Computed values

Formula, System, Method, Remark, "Transition-state level, with the zero of energy at the separated reactants [eV]", Activation energy E_a referenced to the adsorbed state [eV]
"TiN (100), bare", "reaction CCTBA → Co2(CO)6* + C6H10* (CCTBA = dicobalt hexacarbonyl tert-butylacetylene) at a full inhibitor layer of aniline (bound by aniline → C6H6N* + ½ H2; 4.5 per nm²), less one molecule per cell,, cell footprint 1.78 nm²", r2SCAN+rVV10, "not checked against measurements; from a constrained structure, not a true saddle; its electronic state is in doubt; the inhibitors move aside, over an unknown barrier", 4.29, 5.15